Simulation summary

r²SCAN on HSE06 geometries gives a defect pair of Mn at the Ga position and the N vacancy in wurtzite GaN (charge 0, spin 5/2, about Cs symmetry, nucleus: Mn with 3 N at 2.06 Å, part of the defect and with the most spin) (remark: not checked against measurements) a CQ(⁵⁵Mn) of 56.6 MHz.